DFT results

Calculations on Zn5SSe3Te (#160) with LDA yield a mean electron mass of 0.10 m_e.
With HSE06, we obtain for Pd3Nb2O8 (#2) (remark: doubtful) a hole mass (harmonic mean over directions) of 1.615 m_e.